DFT results

According to r²SCAN, Au3 Cu3 Pt2 (Immm) has a field gradient Vzz (Pt) of 3.80 ×10²¹ V/m² and a field gradient's asymmetry (Pt) of 0.04.

According to r²SCAN with HSE06 band edges, a Fe substitutional on Sc in O4 Sc2 Sr1 (Pnma) (4c site (0.07, 0.25, 0.39), most favorable growth conditions for this defect) (remark: further charges may be stable) has a formation energy with Fermi level at valence band top (charge +2) of -1.93 eV and a formation energy with Fermi level at valence band top (charge +1) of -0.79 eV.

According to HSE06 with spin–orbit coupling, electrons in the conduction band of Ba4 Cl6 O1 (P63mc) has a highest power factor over relaxation time (with a coefficient of at least 100 microvolt per K, 300 K) of 3.1 ×10¹⁰ W/(m K² s) and a highest power factor over relaxation time (with a coefficient of at least 100 microvolt per K, 600 K) of 12 ×10¹⁰ W/(m K² s).

At the r²SCAN level, Fe4Co5 (I4/mmm) shows a width of hyperbolic range of 0.00 eV.

According to r²SCAN+rVV10, the neutral Ge vacancy in stannite Cu2CdGeTe4 (Ge-rich) (remark: ends as Cu on Ge's site, 4.3 Å from a vacancy of Cu) has a change of net moment of 0.0 μB.

At the r²SCAN level, Ga2 Pt1 Zr2 (C2/m) shows a field gradient Vzz (Pt) of 21.3 ×10²¹ V/m² and a field gradient's asymmetry (Pt) of 0.23.

According to r²SCAN, Co1 Fe1 Si1 (P-3m1) has a calculated band gap of 0.00 eV.

According to r²SCAN, Al3 Os1 Sc3 Si2 (P-62m) has a quadrupole coupling size (Os) of 22.3 MHz and a highest NQR line (Os) of 11.2 MHz.